First-principles data

Crystal & Space group & Case & Method & Remark & Result \\
\hline
tetragonal Zr$_{2}$Si$_{2}$TeSe & P4mm & biaxially strained by +2% in the (110) plane, cell otherwise fixed & mBEEF & doubtful: it relaxed to a cell whose proportions differ from the given one's by over 8% & density of electronic states g(E) within roughly 0.2 eV on either side of the Fermi level 0.233 states/eV per atom; E$_{strain}$ 4.642 meV per atom; half-trace of the in-plane stress tensor (compression negative) 1.749 GPa \\
hexagonal CSi$_{3}$ & P-6m2 & - & sX-LDA & - & density of electronic states g(E) within roughly 0.2 eV on either side of the Fermi level 0.121 states/eV per atom \\
rhombohedral InGaPSb & R3m & fixed InGaAsSb cell & DFT-PBEsol & - & density of electronic states g(E) within roughly 0.2 eV on either side of the Fermi level 0.147 states/eV per atom \\
Sr3Al & P4/mmm & - & vdW-DF2 & - & density of electronic states g(E) within roughly 0.2 eV on either side of the Fermi level 1.159 states/eV per atom; mean Fermi velocity ⟨v$_{F}$⟩ 2.893 10⁵ m/s; ħω_p (directional average) 2.957 eV; basal-plane Drude plasma energy ħω_p 3.060 eV; c-axis Drude plasma frequency 2.740 eV; bulk resistivity × MFP, directional mean 22.22 10⁻¹⁶ Ω m² \\